DFT results

hybrid DFT (HSE06) predicts that Pd4AuSn (C2/m, monoclinic) has a calculated band gap of 0.00 eV.
hybrid DFT (HSE06) gives Bi2O2Te (Fmmm, orthorhombic) (remark: doubtful) a calculated band gap of 0.42 eV.
BEEF-vdW gives RbIBr2 (P63/mmc, hexagonal) (remark: doubtful: it relaxed to a cell whose proportions differ from the given one's by over 8%) a calculated band gap of 1.76 eV.
DD-r2SCANH gives ordered Sc0.5In0.25Ga0.25N (P3m1, trigonal) (+1.6% uniaxial strain along [0001]) a calculated band gap of 2.61 eV.
M06-2X predicts that AuAsO2 (P21/m, monoclinic) has a calculated band gap of 5.40 eV.
WC gives TiTaZn4 (P4/mmm) a calculated band gap of 0.00 eV.
hybrid DFT (HSE06) predicts that Zr4MgSiC2 (P-6m2, hexagonal) has a calculated band gap of 0.00 eV.
hybrid DFT (HSE06) predicts that BeHg3TeS3 (R3m, rhombohedral) (-2.4% uniaxial strain along [1-100]) has a calculated band gap of 1.18 eV.
hybrid DFT (HSE06) predicts that KRhS2 (R-3m, rhombohedral) has a calculated band gap of 0.77 eV.
DFT (r2SCAN) predicts that ordered NbSe0.75S0.25 (P-6m2, hexagonal) has a calculated band gap of 0.00 eV.
hybrid DFT (HSE06) predicts that ZrHf2SSe5 (P3m1, trigonal) (-1% uniaxial strain along [11-20]) has a calculated band gap of 0.95 eV.
DFT (r2SCAN) gives InAl2N3 (Imm2, orthorhombic) (+3.6% biaxial strain in the (001) plane, other dimensions held) a calculated band gap of 1.97 eV.
hybrid DFT (HSE06) gives MgBeZn2Se4 (R3m) a calculated band gap of 2.90 eV.
HISS gives TiWPtAl5 (Pmm2, orthorhombic) a calculated band gap of 0.00 eV.
DFT-LDA gives Zn2SnO4 (I-42d, tetragonal) a calculated band gap of 0.93 eV.
DFT (r2SCAN) predicts that ordered Zn0.5Hg0.5InF5 (P-1, triclinic) has a calculated band gap of 2.92 eV.